Computed values

We ran PBE on RuCoCuAl3 (space group Amm2) (+1.2% uniaxial strain along [100]) and found that its lattice parameter a is 3.042 Å, its unit cell dimension b is 4.117 Å, its lattice constant c is 12.42 Å, its density is 6.499 g/cm^3, its average distance from each atom to its closest neighbor is 2.528 Å and its distance from copper to the closest atom in its first coordination shell is 2.560 Å.
When monoclinic Al₄P₂AsSb (space group Cm, No. 8) (-3% uniaxial strain along [010]) is calculated with PBE, the lattice parameter a is 13.52 Å, the unit cell dimension b is 3.936 Å, the lattice constant c is 7.091 Å, the density is 3.270 g/cm^3, the average distance from each atom to its closest neighbor is 2.426 Å and the distance from antimony to the closest atom in its first coordination shell is 2.587 Å.
When YNbO4 (C2/c) at ambient pressure is measured, the density is 5.52 g/cm³. When YNbO4 (space group P-4m2) (at 15 GPa) is calculated with r²SCAN, the lattice parameter a is 3.506 Å, the lattice constant c is 5.214 Å, the density is 6.367 g/cm^3, the average distance from each atom to its closest neighbor is 2.083 Å, the distance from niobium to the closest atom in its first coordination shell is 2.013 Å and the largest Nb–ligand distance in the first coordination shell is 2.013 Å.
When tetragonal LiFeF₄ (space group I4₁/amd, No. 141) is calculated with PBE (remark: not the ground state), the lattice parameter a is 6.392 Å, the lattice constant c is 6.906 Å, the density is 3.267 g/cm^3 and the average distance from each atom to its closest neighbor is 1.867 Å.
We ran PBE+U on monoclinic Ca₄Cr₆ReO₁₆ (space group C2, No. 5) and found that its lattice parameter a is 14.07 Å, its unit cell dimension b is 8.725 Å, its lattice constant c is 9.951 Å and its lattice parameter β (conventional cell) is 134.3 deg.
We ran PBEsol on tetragonal Ba₂CuCl₄I₂ (space group I4/mmm, No. 139) and found that its lattice parameter a is 7.395 Å, its lattice constant c is 10.77 Å, its density is 4.138 g/cm^3 and its average distance from each atom to its closest neighbor is 2.637 Å.
When HfVO4 (space group Pmc21) (-0.5% uniaxial strain along [001]) is calculated with LDA, the lattice parameter a is 3.807 Å, the unit cell dimension b is 9.077 Å, the lattice constant c is 5.798 Å, the density is 4.864 g/cm^3, the average distance from each atom to its closest neighbor is 1.854 Å and the distance from hafnium to the closest atom in its first coordination shell is 1.905 Å.
We ran PBEsol on TaVH (space group Cm) (-2% biaxial strain in the (001) plane) and found that its lattice parameter a is 4.506 Å, its unit cell dimension b is 3.153 Å, its lattice constant c is 4.613 Å, its density is 11.80 g/cm^3, its average distance from each atom to its closest neighbor is 1.817 Å and its distance from hydrogen to the closest atom in its first coordination shell is 1.764 Å.
When TiZr2TaSe8 (space group C2/m) (-1.5% biaxial strain in the (100) plane) is calculated with PBE+D3(BJ), the lattice parameter a is 24.96 Å, the unit cell dimension b is 3.543 Å, the lattice constant c is 6.139 Å, the density is 6.583 g/cm^3, the average distance from each atom to its closest neighbor is 2.615 Å and the distance from selenium to the closest atom in its first coordination shell is 2.569 Å.
We ran PBE on rhombohedral Mo₃C₂P (space group R32, No. 155) (+2% biaxial strain in the (0001) plane) and found that its lattice parameter a is 5.384 Å, its lattice constant c is 8.746 Å, its density is 7.778 g/cm^3, its average distance from each atom to its closest neighbor is 2.254 Å, its distance from phosphorus to the closest atom in its first coordination shell is 2.356 Å and its largest P–ligand distance in the first coordination shell is 2.356 Å.
We ran PBEsol on monoclinic In₂Ga₂SbBi₃ (space group Pm, No. 6) (-1.2% biaxial strain in the (001) plane) and found that its lattice parameter a is 4.693 Å, its unit cell dimension b is 4.731 Å, its lattice constant c is 9.677 Å, its density is 8.638 g/cm^3, its average distance from each atom to its closest neighbor is 2.962 Å and its distance from gallium to the closest atom in its first coordination shell is 2.895 Å.
We ran PBEsol on Ba3B2As4 (space group P212121) (at 6 GPa) and found that its lattice parameter a is 4.381 Å, its unit cell dimension b is 12.97 Å, its lattice constant c is 16.07 Å, its density is 5.333 g/cm^3, its average distance from each atom to its closest neighbor is 2.253 Å and its distance from boron to the closest atom in its first coordination shell is 1.845 Å.
In experiments on ZnGeO3 (R-3), a = 4.957, c = 13.86 Å (ilmenite type, high-pressure phase). When zinc metagermanate ilmenite is calculated with PBEsol, the lattice parameter a is 4.982 Å, the lattice constant c is 13.83 Å, the density is 6.235 g/cm^3 and the average distance from each atom to its closest neighbor is 1.903 Å.
We ran PBEsol on cubic AlGe₂TaO₆ (space group Fm3̄m, No. 225) (at 5 GPa) and found that its lattice parameter a is 7.593 Å, its density is 6.816 g/cm^3, its average distance from each atom to its closest neighbor is 2.025 Å, its distance from aluminum to the closest atom in its first coordination shell is 1.847 Å, its largest Al–ligand distance in the first coordination shell is 1.847 Å and its dilatation ΔV/V is -2.367 %.
We ran PBE on In4GeO8 (space group C2/m) and found that its lattice parameter a is 13.39 Å, its unit cell dimension b is 3.302 Å, its lattice constant c is 10.30 Å, its density is 5.991 g/cm^3, its average distance from each atom to its closest neighbor is 2.030 Å and its lattice parameter β (conventional cell) is 126.6 deg.
In the lab, LaFeO3 (orthorhombic, Pnma) at ambient pressure shows a density of 6.63 g/cm³. We ran PBE on cubic perovskite lanthanum ferrite (at 2 GPa) and found that its lattice parameter a is 3.851 Å, its density is 7.057 g/cm^3, its average distance from each atom to its closest neighbor is 2.085 Å, its distance from iron to the closest atom in its first coordination shell is 1.926 Å, its largest Fe–ligand distance in the first coordination shell is 1.926 Å and its dilatation ΔV/V is -1.370 %.